Relaxed structures from a DFT study of As on O's site at the threading edge (a-type) dislocation in ZnO (P63mc)

They can include metastable forms and reference structures, such as a clean host or a free molecule. Learned potentials proposed many of the starting structures, and made any amorphous part.

The defect in the perfect supercell (AsO335Zn336, charge +2, net moment 3 μB), relaxed in r2SCAN:
672
Lattice="17.7938 -19.6126 0 21.0291 19.6126 0 0 0 10.4225" pbc="T T T"
Zn 22.765 -14.924 0.021
Zn 11.29 -12.123 0.003
Zn 17.794 -12.102 0.026
Zn 24.299 -12.121 0.001
Zn 14.485 -12.048 0.021
Zn 21.104 -12.046 0.02
Zn 16.176 -9.305 0.005
Zn 19.413 -9.304 0.005
Zn 1.66 -1.046 0.021
Zn 4.88 -0.95 0.006
Zn 33.941 -0.952 0.005
Zn 37.161 -1.047 0.021
Zn 3.268 1.849 0.026
Zn 35.554 1.848 0.026
Zn 6.499 1.854 0.005
Zn 32.323 1.851 0.005
Zn 33.852 4.687 0.021
Zn 21.028 15.836 0.002
Zn 17.792 -18.18 0.208
Zn 15.8 -14.726 0.204
Zn 19.788 -14.724 0.204
O 19.412 -3.736 1.95
O 22.648 -3.735 1.948
O 25.885 -3.734 1.949
O 14.558 -0.934 1.947
O 17.794 -0.934 1.944
O 21.029 -0.934 1.943
O 24.265 -0.933 1.945
O 12.942 1.868 1.948
O 16.177 1.868 1.942
O 19.412 1.868 1.94
O 22.646 1.868 1.942
O 25.881 1.868 1.948
O 14.561 4.67 1.944
O 17.795 4.669 1.941
O 21.028 4.669 1.941
O 24.262 4.67 1.945
O 12.943 7.471 1.948
O 16.177 7.47 1.944
O 19.411 7.47 1.943
O 22.645 7.47 1.945
O 14.56 10.271 1.948
O 17.794 10.27 1.948
O 21.029 10.27 1.949
O 22.656 -14.937 1.991
O 11.319 -12.139 1.979
O 14.549 -12.135 1.992
O 17.794 -12.135 1.998
O 21.039 -12.134 1.991
O 24.268 -12.138 1.977
O 9.702 -9.338 1.962
O 12.934 -9.335 1.973
O 16.172 -9.339 1.982
O 19.415 -9.339 1.981
O 22.654 -9.334 1.97
O 25.886 -9.337 1.959
O 8.085 -6.538 1.958
O 11.319 -6.534 1.959
O 14.556 -6.536 1.961
O 17.794 -6.538 1.963
O 21.031 -6.536 1.959
O 24.269 -6.534 1.955
O 27.503 -6.536 1.951
O 30.737 -6.538 1.951
O 6.468 -3.737 1.963
O 9.702 -3.734 1.957
O 12.939 -3.735 1.953
O 16.176 -3.736 1.951
O 29.119 -3.735 1.952
O 32.354 -3.738 1.96
O 1.617 -0.946 1.992
O 4.849 -0.936 1.982
O 8.085 -0.932 1.965
O 11.322 -0.933 1.954
O 27.501 -0.933 1.951
O 30.737 -0.933 1.963
O 33.973 -0.937 1.981
O 37.205 -0.946 1.991
O 3.239 1.865 1.998
O 6.471 1.872 1.982
O 9.706 1.869 1.96
O 29.117 1.869 1.959
O 32.352 1.871 1.981
O 35.583 1.865 1.998
O 8.095 4.674 1.97
O 11.328 4.671 1.954
O 27.495 4.671 1.954
O 30.728 4.673 1.971
O 33.96 4.675 1.991
O 9.709 7.474 1.958
O 25.88 7.471 1.95
O 29.114 7.472 1.96
O 11.326 10.274 1.951
O 24.263 10.271 1.951
O 27.497 10.271 1.955
O 16.176 13.069 1.954
O 19.412 13.07 1.958
O 22.646 13.07 1.959
O 25.881 13.07 1.958
O 17.794 15.868 1.97
O 21.029 15.871 1.978
O 24.264 15.868 1.972
O 17.793 -17.784 2.1
O 16.142 -14.922 2.097
O 19.445 -14.922 2.097
Zn 12.918 -13.062 2.627
Zn 22.67 -13.061 2.626
Zn 11.31 -10.262 2.601
Zn 24.279 -10.26 2.598
Zn 27.509 -10.269 2.584
Zn 14.544 -10.242 2.617
Zn 17.794 -10.236 2.62
Zn 21.044 -10.241 2.616
Zn 9.701 -7.467 2.588
Zn 12.935 -7.454 2.593
Zn 16.174 -7.451 2.596
Zn 19.416 -7.451 2.595
Zn 22.655 -7.452 2.59
Zn 25.888 -7.464 2.583
Zn 29.119 -7.472 2.579
Zn 4.861 -4.685 2.593
Zn 8.092 -4.673 2.587
Zn 11.323 -4.663 2.584
Zn 14.559 -4.659 2.583
Zn 17.795 -4.658 2.582
Zn 21.031 -4.658 2.58
Zn 24.267 -4.66 2.578
Zn 27.499 -4.668 2.578
Zn 30.729 -4.676 2.582
Zn 3.253 -1.896 2.618
Zn 6.483 -1.878 2.598
Zn 9.713 -1.868 2.586
Zn 12.945 -1.864 2.578
Zn 16.178 -1.862 2.575
Zn 19.412 -1.862 2.573
Zn 22.646 -1.863 2.573
Zn 25.879 -1.865 2.576
Zn 29.109 -1.871 2.583
Zn 32.338 -1.881 2.596
Zn 35.568 -1.898 2.616
Zn 4.883 0.917 2.621
Zn 8.106 0.93 2.596
Zn 11.334 0.934 2.581
Zn 14.564 0.936 2.573
Zn 17.796 0.936 2.57
Zn 21.028 0.936 2.569
Zn 24.259 0.935 2.572
Zn 27.489 0.932 2.58
Zn 30.716 0.927 2.595
Zn 33.939 0.915 2.62
Zn 6.505 3.735 2.616
Zn 9.726 3.735 2.59
Zn 12.952 3.735 2.576
Zn 16.181 3.735 2.57
Zn 19.411 3.735 2.568
Zn 22.642 3.734 2.57
Zn 25.871 3.734 2.577
Zn 29.097 3.733 2.59
Zn 32.318 3.732 2.617
Zn 8.106 6.544 2.598
Zn 11.334 6.539 2.581
Zn 14.564 6.536 2.573
Zn 17.795 6.534 2.57
Zn 21.027 6.534 2.571
Zn 24.258 6.535 2.575
Zn 27.489 6.537 2.583
Zn 30.717 6.542 2.6
Zn 12.944 9.337 2.577
Zn 16.177 9.334 2.574
Zn 19.41 9.332 2.575
Zn 22.644 9.332 2.576
Zn 25.877 9.335 2.58
Zn 29.109 9.34 2.588
Zn 14.555 12.133 2.579
Zn 17.791 12.129 2.582
Zn 21.027 12.128 2.584
Zn 24.264 12.13 2.585
Zn 27.499 12.135 2.585
Zn 16.165 14.926 2.59
Zn 19.407 14.922 2.598
Zn 22.648 14.923 2.599
Zn 21.028 17.717 2.627
Zn 14.484 -15.912 2.669
Zn 17.793 -15.877 2.655
Zn 21.104 -15.911 2.668
Zn 16.169 -12.992 2.669
Zn 19.419 -12.991 2.669
Zn 1.684 0.886 2.67
Zn 37.137 0.885 2.67
O 17.794 0.935 4.547
O 21.028 0.935 4.547
O 24.263 0.934 4.55
O 16.177 3.735 4.547
O 19.411 3.736 4.546
O 22.645 3.735 4.548
O 17.794 6.537 4.548
O 21.029 6.537 4.548
O 14.525 -15.894 4.628
O 21.063 -15.893 4.628
O 12.942 -13.075 4.601
O 22.646 -13.075 4.6
O 16.174 -13.037 4.628
O 19.414 -13.037 4.628
O 11.324 -10.272 4.577
O 14.556 -10.263 4.591
O 17.794 -10.266 4.596
O 21.032 -10.262 4.59
O 24.264 -10.272 4.574
O 27.498 -10.273 4.561
O 9.707 -7.471 4.565
O 12.941 -7.465 4.569
O 16.177 -7.466 4.573
O 19.412 -7.466 4.572
O 22.647 -7.464 4.566
O 25.881 -7.47 4.56
O 29.115 -7.472 4.556
O 4.858 -4.675 4.57
O 8.091 -4.67 4.564
O 11.325 -4.666 4.561
O 14.56 -4.666 4.56
O 17.794 -4.666 4.559
O 21.029 -4.666 4.557
O 24.264 -4.666 4.555
O 27.497 -4.67 4.556
O 30.731 -4.672 4.559
O 3.242 -1.876 4.592
O 6.475 -1.87 4.574
O 9.708 -1.867 4.563
O 12.943 -1.866 4.556
O 16.177 -1.866 4.552
O 19.411 -1.866 4.55
O 22.646 -1.866 4.55
O 25.88 -1.867 4.553
O 29.114 -1.869 4.56
O 32.348 -1.871 4.572
O 35.58 -1.877 4.591
O 1.649 0.912 4.629
O 4.858 0.931 4.597
O 8.092 0.932 4.573
O 11.326 0.933 4.559
O 14.56 0.934 4.551
O 27.497 0.933 4.557
O 30.73 0.931 4.572
O 33.965 0.93 4.596
O 37.173 0.912 4.629
O 6.48 3.734 4.59
O 9.712 3.734 4.566
O 12.944 3.735 4.553
O 25.878 3.735 4.554
O 29.111 3.733 4.566
O 32.343 3.733 4.591
O 8.089 6.538 4.574
O 11.323 6.537 4.559
O 14.559 6.537 4.551
O 24.264 6.537 4.552
O 27.499 6.537 4.56
O 30.735 6.537 4.576
O 12.939 9.338 4.554
O 16.175 9.338 4.551
O 19.411 9.339 4.552
O 22.647 9.339 4.554
O 25.883 9.338 4.558
O 29.119 9.338 4.565
O 14.555 12.138 4.556
O 17.793 12.139 4.559
O 21.029 12.14 4.561
O 24.265 12.14 4.562
O 27.503 12.138 4.562
O 16.17 14.937 4.567
O 19.411 14.941 4.575
O 22.647 14.941 4.576
O 21.029 17.744 4.601
O 17.794 -15.877 4.667
Zn 17.793 -17.822 5.152
Zn 16.11 -14.904 5.151
Zn 19.478 -14.904 5.151
Zn 22.693 -14.93 5.242
Zn 11.303 -12.13 5.212
Zn 14.526 -12.107 5.243
Zn 21.063 -12.106 5.242
Zn 24.285 -12.128 5.21
Zn 9.697 -9.334 5.197
Zn 12.926 -9.319 5.205
Zn 16.172 -9.315 5.213
Zn 19.417 -9.315 5.212
Zn 22.663 -9.317 5.203
Zn 25.892 -9.331 5.193
Zn 8.088 -6.539 5.191
Zn 11.319 -6.528 5.192
Zn 14.556 -6.523 5.195
Zn 17.795 -6.521 5.196
Zn 21.033 -6.522 5.193
Zn 24.271 -6.526 5.188
Zn 27.502 -6.535 5.185
Zn 30.732 -6.542 5.185
Zn 6.478 -3.744 5.197
Zn 9.709 -3.735 5.19
Zn 12.943 -3.729 5.187
Zn 16.178 -3.726 5.185
Zn 19.413 -3.726 5.183
Zn 22.648 -3.728 5.182
Zn 25.881 -3.731 5.182
Zn 29.112 -3.739 5.186
Zn 32.343 -3.747 5.194
Zn 1.63 -0.981 5.243
Zn 33.952 -0.951 5.213
Zn 37.192 -0.981 5.242
Zn 4.869 -0.949 5.214
Zn 8.1 -0.939 5.198
Zn 11.331 -0.933 5.187
Zn 14.563 -0.93 5.18
Zn 17.796 -0.928 5.177
Zn 21.029 -0.929 5.177
Zn 24.261 -0.931 5.179
Zn 27.492 -0.935 5.184
Zn 30.722 -0.941 5.196
Zn 6.493 1.862 5.213
Zn 9.72 1.866 5.194
Zn 12.949 1.869 5.182
Zn 16.18 1.87 5.176
Zn 19.412 1.87 5.174
Zn 22.643 1.869 5.176
Zn 25.874 1.867 5.181
Zn 29.102 1.865 5.193
Zn 32.33 1.86 5.213
Zn 8.115 4.674 5.203
Zn 11.338 4.671 5.187
Zn 14.566 4.67 5.178
Zn 17.796 4.669 5.174
Zn 21.027 4.669 5.175
Zn 24.257 4.669 5.179
Zn 27.485 4.67 5.187
Zn 30.708 4.672 5.204
Zn 33.924 4.681 5.242
Zn 9.719 7.476 5.192
Zn 12.947 7.471 5.182
Zn 16.178 7.468 5.177
Zn 19.411 7.467 5.176
Zn 22.643 7.468 5.179
Zn 25.875 7.469 5.184
Zn 29.105 7.473 5.195
Zn 11.328 10.274 5.184
Zn 14.559 10.267 5.181
Zn 17.793 10.265 5.181
Zn 21.027 10.264 5.183
Zn 24.262 10.266 5.185
Zn 27.495 10.27 5.189
Zn 16.171 13.061 5.188
Zn 19.409 13.059 5.192
Zn 22.647 13.06 5.194
Zn 25.884 13.063 5.192
Zn 17.783 15.85 5.203
Zn 21.028 15.851 5.211
Zn 24.273 15.851 5.205
Zn 17.794 -12.101 5.266
Zn 3.269 1.849 5.267
Zn 35.554 1.848 5.267
O 17.793 -17.792 7.163
O 16.134 -14.919 7.162
O 19.453 -14.918 7.161
O 22.661 -14.935 7.218
O 11.315 -12.136 7.19
O 14.545 -12.132 7.219
O 17.794 -12.149 7.244
O 21.043 -12.131 7.218
O 24.273 -12.135 7.188
O 9.7 -9.337 7.174
O 12.932 -9.332 7.183
O 16.177 -9.338 7.191
O 19.41 -9.338 7.19
O 22.656 -9.331 7.18
O 25.887 -9.336 7.17
O 8.085 -6.537 7.169
O 11.318 -6.533 7.17
O 14.557 -6.536 7.173
O 17.794 -6.536 7.173
O 21.03 -6.536 7.17
O 24.27 -6.532 7.165
O 27.503 -6.536 7.162
O 30.736 -6.538 7.162
O 6.469 -3.736 7.175
O 9.703 -3.734 7.168
O 12.94 -3.734 7.164
O 16.176 -3.735 7.162
O 19.412 -3.735 7.161
O 22.648 -3.734 7.159
O 25.885 -3.733 7.16
O 29.119 -3.735 7.163
O 32.353 -3.737 7.171
O 1.618 -0.95 7.219
O 37.204 -0.951 7.219
O 4.852 -0.932 7.192
O 8.087 -0.933 7.175
O 11.323 -0.933 7.164
O 14.559 -0.933 7.158
O 17.794 -0.934 7.155
O 21.029 -0.933 7.154
O 24.265 -0.933 7.156
O 27.501 -0.933 7.162
O 30.735 -0.934 7.173
O 33.969 -0.933 7.191
O 3.227 1.873 7.244
O 6.469 1.867 7.191
O 9.706 1.868 7.171
O 12.942 1.868 7.159
O 16.177 1.868 7.153
O 19.412 1.868 7.152
O 22.646 1.868 7.153
O 25.881 1.868 7.159
O 29.117 1.868 7.171
O 32.353 1.866 7.19
O 35.595 1.872 7.244
O 8.099 4.674 7.18
O 11.33 4.671 7.164
O 14.562 4.67 7.155
O 17.795 4.669 7.152
O 21.028 4.669 7.152
O 24.261 4.67 7.156
O 27.493 4.671 7.165
O 30.724 4.673 7.181
O 33.955 4.676 7.219
O 9.711 7.474 7.17
O 12.944 7.471 7.159
O 16.178 7.47 7.155
O 19.411 7.47 7.154
O 22.645 7.47 7.156
O 25.879 7.471 7.161
O 29.112 7.472 7.172
O 11.327 10.274 7.162
O 14.559 10.27 7.159
O 17.794 10.269 7.159
O 21.028 10.27 7.16
O 24.263 10.27 7.162
O 27.497 10.271 7.166
O 16.175 13.068 7.165
O 19.411 13.068 7.17
O 22.646 13.069 7.171
O 25.881 13.069 7.169
O 17.792 15.865 7.18
O 21.029 15.866 7.189
O 24.265 15.865 7.182
Zn 17.794 -15.876 7.314
Zn 14.523 -15.872 7.834
Zn 21.065 -15.871 7.834
Zn 12.913 -13.059 7.832
Zn 22.676 -13.057 7.83
Zn 16.154 -13.047 7.834
Zn 19.434 -13.046 7.834
Zn 11.31 -10.26 7.809
Zn 24.279 -10.258 7.806
Zn 27.509 -10.268 7.795
Zn 14.546 -10.239 7.814
Zn 17.794 -10.244 7.83
Zn 21.043 -10.238 7.812
Zn 9.701 -7.466 7.798
Zn 12.934 -7.453 7.801
Zn 16.175 -7.452 7.805
Zn 19.414 -7.452 7.804
Zn 22.655 -7.451 7.798
Zn 25.888 -7.463 7.793
Zn 29.119 -7.472 7.79
Zn 4.862 -4.686 7.802
Zn 8.092 -4.672 7.798
Zn 11.324 -4.662 7.794
Zn 14.559 -4.659 7.793
Zn 17.795 -4.657 7.792
Zn 21.031 -4.658 7.79
Zn 24.267 -4.66 7.788
Zn 27.498 -4.668 7.789
Zn 30.729 -4.676 7.793
Zn 3.257 -1.896 7.814
Zn 6.484 -1.877 7.807
Zn 9.714 -1.868 7.796
Zn 12.946 -1.864 7.789
Zn 16.179 -1.862 7.786
Zn 19.412 -1.861 7.784
Zn 22.646 -1.862 7.784
Zn 25.878 -1.865 7.787
Zn 29.108 -1.872 7.793
Zn 32.338 -1.879 7.805
Zn 35.564 -1.897 7.813
Zn 1.631 0.9 7.834
Zn 4.877 0.921 7.831
Zn 8.105 0.929 7.806
Zn 11.334 0.933 7.792
Zn 14.564 0.936 7.784
Zn 17.796 0.936 7.781
Zn 21.028 0.936 7.78
Zn 24.259 0.935 7.783
Zn 27.489 0.932 7.791
Zn 30.718 0.926 7.805
Zn 33.945 0.919 7.83
Zn 37.192 0.9 7.834
Zn 6.507 3.731 7.813
Zn 9.727 3.735 7.798
Zn 12.953 3.735 7.787
Zn 16.181 3.735 7.781
Zn 19.411 3.735 7.779
Zn 22.642 3.734 7.781
Zn 25.87 3.734 7.787
Zn 29.096 3.733 7.798
Zn 32.316 3.729 7.813
Zn 8.108 6.544 7.806
Zn 11.335 6.538 7.792
Zn 14.564 6.535 7.784
Zn 17.795 6.534 7.781
Zn 21.027 6.534 7.782
Zn 24.258 6.534 7.786
Zn 27.487 6.537 7.793
Zn 30.715 6.541 7.808
Zn 12.945 9.337 7.787
Zn 16.177 9.333 7.785
Zn 19.41 9.331 7.785
Zn 22.644 9.332 7.787
Zn 25.877 9.335 7.791
Zn 29.109 9.341 7.798
Zn 14.555 12.132 7.789
Zn 17.79 12.128 7.792
Zn 21.027 12.127 7.795
Zn 24.265 12.129 7.795
Zn 27.5 12.135 7.795
Zn 16.164 14.925 7.798
Zn 19.405 14.921 7.807
Zn 22.65 14.922 7.808
Zn 21.028 17.711 7.831
O 14.489 -15.871 9.831
As 17.795 -15.879 9.789
O 21.098 -15.87 9.831
O 12.934 -13.071 9.815
O 22.654 -13.07 9.814
O 16.137 -13.018 9.831
O 19.451 -13.016 9.831
O 11.324 -10.269 9.788
O 17.794 -10.263 9.808
O 24.264 -10.268 9.785
O 27.498 -10.274 9.772
O 14.552 -10.23 9.793
O 21.036 -10.229 9.792
O 9.708 -7.47 9.776
O 12.939 -7.454 9.778
O 16.178 -7.46 9.783
O 19.41 -7.46 9.782
O 22.65 -7.453 9.775
O 25.881 -7.469 9.771
O 29.114 -7.473 9.767
O 4.866 -4.682 9.779
O 8.094 -4.671 9.775
O 11.325 -4.663 9.772
O 14.56 -4.663 9.771
O 17.794 -4.662 9.77
O 21.028 -4.663 9.768
O 24.264 -4.662 9.766
O 27.496 -4.67 9.767
O 30.729 -4.673 9.77
O 3.268 -1.896 9.794
O 6.481 -1.872 9.785
O 9.712 -1.868 9.773
O 12.944 -1.866 9.767
O 16.178 -1.864 9.763
O 19.411 -1.864 9.761
O 22.645 -1.865 9.761
O 25.879 -1.866 9.764
O 29.11 -1.871 9.771
O 32.342 -1.873 9.783
O 35.554 -1.897 9.792
O 1.647 0.871 9.832
O 4.86 0.93 9.809
O 8.097 0.929 9.783
O 11.329 0.932 9.769
O 14.561 0.935 9.762
O 17.795 0.935 9.758
O 21.028 0.935 9.758
O 24.261 0.934 9.761
O 27.494 0.932 9.768
O 30.726 0.927 9.783
O 33.962 0.929 9.808
O 37.175 0.869 9.831
O 6.511 3.722 9.792
O 9.722 3.731 9.775
O 12.948 3.734 9.764
O 16.179 3.736 9.758
O 19.411 3.736 9.757
O 22.644 3.736 9.759
O 25.874 3.734 9.764
O 29.1 3.73 9.776
O 32.312 3.72 9.793
O 8.092 6.536 9.785
O 11.325 6.536 9.77
O 14.559 6.537 9.762
O 17.794 6.537 9.759
O 21.028 6.537 9.759
O 24.263 6.537 9.763
O 27.497 6.536 9.771
O 30.731 6.535 9.787
O 12.938 9.337 9.765
O 16.175 9.338 9.763
O 19.411 9.338 9.763
O 22.647 9.339 9.765
O 25.883 9.338 9.769
O 29.119 9.337 9.776
O 14.552 12.135 9.767
O 17.791 12.138 9.77
O 21.029 12.139 9.772
O 24.267 12.138 9.773
O 27.505 12.136 9.773
O 16.162 14.93 9.776
O 19.407 14.938 9.786
O 22.65 14.939 9.787
O 21.029 17.735 9.815
Zn 9.694 -9.331 10.408
Zn 12.916 -9.301 10.419
Zn 22.674 -9.299 10.417
Zn 25.895 -9.328 10.404
Zn 8.088 -6.539 10.403
Zn 11.316 -6.523 10.405
Zn 14.557 -6.519 10.406
Zn 17.795 -6.514 10.408
Zn 21.033 -6.518 10.404
Zn 24.274 -6.52 10.4
Zn 27.502 -6.535 10.396
Zn 30.731 -6.543 10.396
Zn 6.481 -3.746 10.408
Zn 9.71 -3.734 10.402
Zn 12.944 -3.728 10.398
Zn 16.178 -3.723 10.396
Zn 19.413 -3.723 10.395
Zn 22.648 -3.726 10.393
Zn 25.882 -3.73 10.394
Zn 29.11 -3.74 10.398
Zn 32.339 -3.749 10.405
Zn 8.105 -0.941 10.41
Zn 11.333 -0.933 10.398
Zn 14.564 -0.929 10.392
Zn 17.796 -0.927 10.389
Zn 21.029 -0.928 10.388
Zn 24.26 -0.931 10.39
Zn 27.49 -0.935 10.396
Zn 30.716 -0.945 10.408
Zn 9.724 1.864 10.405
Zn 12.951 1.868 10.393
Zn 16.181 1.87 10.387
Zn 19.412 1.87 10.386
Zn 22.642 1.869 10.387
Zn 25.872 1.867 10.393
Zn 29.099 1.862 10.404
Zn 8.136 4.675 10.417
Zn 11.345 4.671 10.399
Zn 14.568 4.67 10.39
Zn 17.796 4.669 10.386
Zn 21.026 4.669 10.386
Zn 24.254 4.669 10.39
Zn 27.478 4.67 10.4
Zn 30.688 4.672 10.418
Zn 9.723 7.477 10.403
Zn 12.949 7.47 10.393
Zn 16.179 7.468 10.389
Zn 19.411 7.467 10.388
Zn 22.642 7.468 10.39
Zn 25.873 7.469 10.396
Zn 29.101 7.474 10.406
Zn 11.329 10.274 10.396
Zn 14.558 10.265 10.393
Zn 17.792 10.263 10.393
Zn 21.027 10.264 10.394
Zn 24.262 10.264 10.397
Zn 27.495 10.268 10.401
Zn 16.168 13.055 10.4
Zn 19.408 13.055 10.404
Zn 22.648 13.056 10.405
Zn 25.887 13.057 10.404
Zn 17.773 15.832 10.417
Zn 24.282 15.834 10.419
